First-principles data

Calculations on the reaction SiF2(CH3)2* → SiF(CH3)2* + F* on Ru(0001) with RPBE//rev-vdW-DF2 (remark: DFT didn't follow the whole path; the reactant is unbound in this method, so this means little) yield an E_a from the adsorbed reactant of 1.25 eV.

With rev-vdW-DF2, we obtain for the carbon-depositing step CH2CH(C)O* → CH2CHO* + C* on the (321) face of molybdenum (remark: this method missed its lab check) an E_a from the adsorbed reactant of 0.57 eV.

With r2SCAN+rVV10//rev-vdW-DF2, we obtain for the loss of one F atom from adsorbed CF3C(O)CC(CF3)O to the Rh(211) surface, leaving CF2C(O)CC(CF3)O* and F* (remark: the same calculation in rev-vdW-DF2 missed its lab check; the slab's lower magnetic state isn't used) an E_a from the adsorbed reactant of 1.01 eV.

Calculations on the reaction cyclo[CH2CH2CH2CHCHCH]* → chd* + H* on Ir(211) (chd: 1,3-cyclohexadiene) with optB88-vdW//rev-vdW-DF2 (remark: the same calculation in rev-vdW-DF2 missed its lab check) yield an E_a from the adsorbed reactant of 0.47 eV.